Computed values

beta-LiPb [Pm-3m]
functional: PBE
density of states within about 0.2 eV of the Fermi level: 0.342 states/eV per atom
mean Fermi velocity: 14.00 10⁵ m/s

MgZnNBr [R3m], at 0.5 GPa
functional: r²SCAN+D3(BJ)
hole mass (harmonic mean over directions): 0.676 m_e